crystal & space group & system & theory & remark & result \\
\hline
TaN(100) (cubic, clean, distorted) & - & surface N atom (bonded to H and 4 Ta; 0.3 Å above the adsorbate-free surface's top heavy atom) beside reacted HCOOH (split into CHO2 (on Ta) and H (on N)), adsorbed at a surface density of 0.65 × 10¹⁴ per cm² & r2SCAN on r2SCAN+rVV10 geometries & the thin slab distorts; the surface is metastable, as it has a lower form; other products may be lower & Bader atomic charge q(N) in the electronic ground state -1.55 e; net Bader charge of the core-ionized nitrogen atom, core-hole charge included -1.39 e \\
hexagonal GaN & - & interstitial F atom adjacent to Al replacing Ga, in the q = +1 charge state & r2SCAN & - & Bader charge on a single N atom at 1.9 Å from the defect centre -1.78 e; Bader charge on a single N atom at 2.1 Å from the defect centre -1.82 e; Bader charge on a single N atom at 2.2 Å from the defect centre -1.83 e; Bader charge on a single N atom at 2.4 Å from the defect centre -0.80 e; Bader charge on a single Ga atom at 3.0 Å from the defect centre 1.63 e; Bader charge on a single Ga atom at 3.2 Å from the defect centre 1.64 e \\
amorphous Si$_3$N$_4$ with NH$_2$ and NH surface densities of 4.3 and 4.3 nm⁻², respectively & - & surface N atom (bonded to 2 H and Si, and to Zr of the adsorbate; donating 2 H bonds to N; 0.8 Å below the adsorbate-free surface's top heavy atom) beside intact adsorbed ZrCp(NMe2)3, adsorbed at a surface density of 0.86 × 10¹⁴ per cm² & r2SCAN on r2SCAN+rVV10 geometries & one small patch, and a learned potential made the glass; the surface is metastable, as it has a lower form; partly dissociated, with a bond stretched by over 18%; a bond of the surface opens & Bader atomic charge q(N) in the electronic ground state -1.74 e; net Bader charge of the core-ionized nitrogen atom, core-hole charge included -1.49 e \\
bare α-Al2O3(0001) & - & N atom (bonded to 2 C and Zr, and to Al of the surface; one of 2 alike) of intact adsorbed ZrCp(NMe2)3, coverage 0.73 per nm² & r2SCAN on r2SCAN+rVV10 geometries & partly dissociated, with a bond stretched by over 18%; at best metastable, as a reacted form is lower & Bader atomic charge q(N) in the electronic ground state -1.43 e; net Bader charge of the core-ionized nitrogen atom, core-hole charge included -1.29 e; ΔN$_{Bader}$ of the adsorbate (core-hole state minus ground state, overestimates charge transfer) 0.16 \\
AlN(10-10), with one F on each top Al and one H on each top N & - & surface N atom (bonded to H and 3 Al; 1.6 Å below the surface's top heavy atom; one of 6 alike) & r2SCAN on r2SCAN+rVV10 geometries & - & Bader atomic charge q(N) in the electronic ground state -2.07 e; net Bader charge of the core-ionized nitrogen atom, core-hole charge included -1.62 e \\
Pd2Si & P-62m & interstitial N, most stable site, N next to 2 Si & r2SCAN & - & net Bader charge of nitrogen -1.72 e; V$_{Bader}$(N) 11.1 Å³ \\
gaseous tetrakis(diethylamido)zirconium (Zr(NEt2)4) & - & N atom (bonded to 2 C and Zr; one of 4 alike), isolated molecular species & r2SCAN on r2SCAN+rVV10 geometries & - & Bader atomic charge q(N) in the electronic ground state -1.31 e; net Bader charge of the core-ionized nitrogen atom, core-hole charge included -1.21 e; spread of the N 1s initial-state shifts across like atoms (highest minus lowest) 0.19 eV \\
sinoite (Si$_2$N$_2$O) & - & Sb replacing Si, charge +1, atom: N with 2 Si at 1.73 to 1.74 Å and 1 Sb at 1.92 Å, 1.9 Å from the defect & r2SCAN & - & ground-state q$_{Bader}$(N) -1.98 e; Δq$_{Bader}$(N) relative to the pristine bulk 0.33 e \\
c-BN & - & N monovacancy adjacent to C replacing N, charge 0, atom: N with 4 B at 1.55 to 1.58 Å, 2.6 Å from the defect & r2SCAN & - & ground-state q$_{Bader}$(N) -2.19 e; Δq$_{Bader}$(N) relative to the pristine bulk 0.00 e \\
one additional N atom incorporated in an amorphous Ta$_{36}$Si$_{14}$N$_{50}$ matrix & - & one supercell, highest-energy transition state of the easiest percolating path, with Ta atoms at 1.89, 1.99 and 2.23 Å & r2SCAN & a learned potential made the glass & QTAIM charge on N -1.43 e; rough estimate of the partial volume of nitrogen 3.8 Å³; displacement of the most displaced host atom (N) 1.47 angstrom \\
GaAs & F-43m & N on As's site at the extrinsic stacking fault on (111), charge 0 & r2SCAN (VASP) & - & QTAIM charge of N in the site adjacent to the fault plane -1.4 e; closest nitrogen–gallium contact at the position nearest the plane of the fault 2.075 angstrom; N off-site displacement (site nearest the fault plane) 0.00 angstrom; Bader charge of N far from the fault -1.4 e; d$_{min}$(N–Ga) far from the fault 2.076 angstrom; off-center displacement of N far from the fault 0.00 angstrom \\
bare Ir(111) & - & N atom (in C9H17N2Zr; bonded to 2 C and Zr, and to Ir of the surface; one of 2 alike) of reacted ZrCp(NMe2)3 (split into C9H17N2Zr (on Ir) and C2H6N (on Ir)), coverage 0.98 per nm² & r2SCAN on r2SCAN+rVV10 geometries & other products may be lower & Bader atomic charge q(N) in the electronic ground state -1.17 e; net Bader charge of the core-ionized nitrogen atom, core-hole charge included -1.17 e; ΔN$_{Bader}$ of the adsorbate (core-hole state minus ground state, overestimates charge transfer) 0.72 \\